DFT results

MACE-MPA-0 (machine-learned potential) predicts that Ta2Ru2NiCo3 (space group C2/m) has a min. optical phonon freq. at Γ (imag. as negative) of 47.93 cm⁻¹.
PET-OMat-S (machine-learned potential) gives SrMnAsBi (space group I4/mmm) a min. optical phonon freq. at Γ (imag. as negative) of 35.04 cm⁻¹.